Formula & Symmetry & System & Method & Remark & Result \\
\hline
ZrW$_{2}$O$_{8}$(001) surface & P-1, #2 & - & HSE06, as a correction to r²SCAN+rVV10 & - & HSE06 depth of the valence band maximum below the vacuum level 9.77 eV; E$_{vac}$ − E$_{C}$ (HSE06) 7.22 eV \\
PbCd7Cl12F6 & P312 & (0001) surface & HSE06, as a correction to r²SCAN+rVV10 & - & HSE06 depth of the valence band maximum below the vacuum level 8.94 eV; electron affinity χ of the lowest-energy surface calculated with HSE06 5.80 eV \\
RbCuZnTe$_{2}$(001) surface & I-4m2, #119 & - & HSE06, as a correction to r²SCAN+rVV10 & the crystal distorts in a learned potential & HSE06 depth of the valence band maximum below the vacuum level 2.13 eV; E$_{vac}$ − E$_{C}$ (HSE06) 0.20 eV \\
wurtzite BeTe(10-10) surface & - & against: CdTe & HSE06, as a correction to r²SCAN & - & HSE06 depth of the valence band maximum below the vacuum level 5.56 eV; E$_{vac}$ − E$_{C}$ (HSE06) 2.65 eV \\